Formula; Case; Theory; Remark; IR intensity per cell with the field normal to the surface [km/mol]
α-cristobalite SiO₂(101) surface with 4.9 single silanol groups per nm²; "band of the C-H stretch of CH3 bonded to N (the higher in wavenumber of 2 such; one mode per cell) at the reacting site after the step Zr-O-H* + Hf(NMe2)4 → Zr-O-Hf(NMe2)3* + HNMe2 (earlier: ZrCl4 binds at O-H and loses Cl as HCl, then H2O replaces the grafted group's Cl with OH, releasing HCl (three times)), 1.6 nm² surface cell"; r2SCAN+rVV10; "not checked against measurements; the product may have lower forms"; 21
hydroxyl-covered (0001) face of alpha-Al₂O₃ with 15.3 bridged OH groups/nm²; "band of the Al-O stretch of O bonded to two Al and Hf (mixed with the bend of CH bonded to two C; one mode per cell) at the reacting site after the step O-H* + Hf(MeCp)2Me(OMe) → O-Hf(MeCp)2(OMe)* + CH4, 1.4 nm² surface cell"; PBEsol; "not checked against measurements; the product may have lower forms"; 16